Ti5AlSb2 [C2/c], neutral Al vacancy, 32-atom cell, from the pure elements by r²SCAN+SOC (remark: doubtful: it includes the strain energy of another functional's geometry) → formation energy 3.41 eV
Zr2TiMoC4 [#12], Zr(Ti)⁰ center, 32-atom cell, from the pure elements by DFT-LDA (remark: doubtful: it includes the strain energy of another functional's geometry) → formation energy -0.20 eV
InGa5Al2Sb8 [#1], V(Sb)⁰ center (site 1 of 8), 32-atom cell, from the pure elements by HSE06 hybrid DFT (remark: doubtful: it includes the strain energy of another functional's geometry) → formation energy 3.11 eV
CoPtGe2 [#11], Co(Pt)⁰ center, 32-atom cell, from the pure elements by MS-B86bl (remark: doubtful: it includes the strain energy of another functional's geometry) → formation energy 0.98 eV
MnAu4Al2 [#139], V(Mn)⁰ center, 28-atom cell, from the pure elements by r2SCAN meta-GGA (remark: doubtful: it includes the strain energy of another functional's geometry) → formation energy 1.07 eV
Hf2TiNbN4 [#119], V(N)⁰ center (next to 3 Hf, 1 Nb and 2 Ti), 32-atom cell, from the pure elements by PET-OMat-S (machine-learned potential) → formation energy 2.98 eV
Ta4V2C3 [#156], Vac(Ta)⁰ center (site 2 of 4), 36-atom cell, from the pure elements by DFT (PBEsol) → formation energy 5.10 eV
PtPd9Au2 [#123], V(Pd)⁰ center (site 1 of 4), 24-atom cell, from the pure elements by HSE06 hybrid DFT (remark: doubtful: it includes the strain energy of another functional's geometry) → formation energy 1.00 eV
TaMoCo4 [C2/m], neutral Ta-on-Co antisite (site 3 of 3), 36-atom cell, from the pure elements by DFT (PBEsol) (remark: doubtful: it relaxed to a cell whose proportions differ from the given one's by over 8%) → formation energy 0.08 eV
La2CdZnAs2O2 [#115], O(i)⁰ center, 32-atom cell, from the pure elements by DFT (PBEsol) → formation energy -1.95 eV
Ba2Ti2O5 [#123], V(Ba)⁰ center (8-fold site), 36-atom cell, from the pure elements by PET-MAD-S 1.6 (machine-learned potential) → formation energy 3.29 eV
Sn3GeS4Se4, V(Se)⁰ center (site 1 of 4) in a sheet, 36-atom cell, from the pure elements by PET-MAD-S 1.6 (machine-learned potential) → formation energy 0.93 eV
In2SbBi [#122], In(Bi)⁰ center, 32-atom cell, from the pure elements by r2SCAN meta-GGA (remark: doubtful) → formation energy 0.78 eV
Ga5AlAs2Sb4 [#8], V(Sb)⁰ center (site 4 of 4), 36-atom cell, from the pure elements by vdW-DF2 (remark: doubtful: it includes the strain energy of another functional's geometry) → formation energy 0.68 eV
Zn5Se2Te3 [#44], Te(Se)⁰ center, 30-atom cell, from the pure elements by DFT (PBEsol) → formation energy 0.52 eV
MgAu2Bi [#123], Au(Mg)⁰ center, 32-atom cell, from the pure elements by r2SCAN meta-GGA (remark: doubtful) → formation energy 1.39 eV
I [#63], V(I)⁰ center (site 2 of 2), 32-atom cell, from the pure elements by HSE06+D3(BJ) (remark: doubtful: it includes the strain energy of another functional's geometry) → formation energy 1.49 eV
Sr6PtBi2 [#189], Pt(Bi)⁰ center, 27-atom cell, from the pure elements by rMS-RPBEl (remark: doubtful: it includes the strain energy of another functional's geometry) → formation energy 0.90 eV
Ta2WMoSe8 [#1], Mo(Se)⁰ center (site 7 of 8), 24-atom cell, from the pure elements by r2SCAN meta-GGA (remark: doubtful: it includes the strain energy of another functional's geometry) → formation energy 3.96 eV
Mg2ZrRh [#216], V(Mg)⁰ center (next to 4 Mg and 4 Zr), 32-atom cell, from the pure elements by PET-OMAD-S (machine-learned potential) → formation energy -0.29 eV
RbNaHgF6 [#149], F(i)⁰ center, 27-atom cell, from the pure elements by DFT-LDA (remark: doubtful: it includes the strain energy of another functional's geometry) → formation energy -0.48 eV
YIn2SnSe4 [#10], Se(Sn)⁰ center, 32-atom cell, from the pure elements by r2SCAN meta-GGA (remark: doubtful: the cell's symmetry or starting geometry may have kept it from a lower structure) → formation energy 1.28 eV
Ba2TlNbO6 [#148], V(Nb)⁰ center, 40-atom cell, from the pure elements by r²SCAN+rVV10 → formation energy 17.84 eV
Sc4SbTe3 [Cmmm], neutral Sc interstitial, 32-atom cell, from the pure elements by DFT (PBEsol) → formation energy 2.78 eV